Computed values

[RPBE//r2SCAN+rVV10] (2×1) Si(100) with H on every dimer atom, one each, etch step (*Si)2(*SiH)GeH + HCl(g) → (*Si)2GeHCl + *SiH2 (HCl breaking the Ge-Si dimer bond; Ge in place of the reacting Si atom), periodic surface cell, 1.18 nm² in area (remark: not checked against measurements): adsorption energy E_ads prior to reaction, with negative values for exothermic adsorption = 0.08 eV, E(product) − E(separated reactants) = -0.14 eV
[RPBE//r2SCAN+rVV10] α-cristobalite SiO2(101) with 4.9 single silanols per nm², reaction O-Hf(C5H5)(NMe2)2* + MeOH → O-Hf(C5H5)(NMe2)(OMe)* + HNMe2 (co-reactant's ligand exchange; following O-H* + HfCp(NMe2)3 → O-Hf(C5H5)(NMe2)2* + HNMe2; the grafted Hf is bonded to one O of the surface), 1.63 nm² cell (remark: not checked against measurements): E_ads of the unreacted molecule (negative = bound) = -0.26 eV, energy of reaction between isolated reactants and isolated products = -0.84 eV, E_rxn at the most stable site found (separated products vs. separated reactants) = -1.02 eV, reaction energy from separated reactants to adsorbed products, before desorption = 0.08 eV, energy needed to release the adsorbed product into the gas phase = -0.92 eV